Computed values

amorphous InGaZnO₄, O atom (bonded to 2 Ga and 1 Zn; 2.65 Å from the defect) at an O vacancy holding one H (charge +1; as H on metal; the missing O was bonded to 1 In, 2 Ga and 1 Zn; nearest metals Zn at 2.0 Å, Ga at 2.2 Å, In at 2.3 Å, Zn at 3.3 Å and Ga at 3.4 Å) by r²SCAN (remark: such values missed their lab check; a learned potential made the glass; includes a lasting rearrangement of the glass) -> oxygen-17 quadrupolar coupling C_Q 4.34 MHz, quadrupole asymmetry parameter η 0.79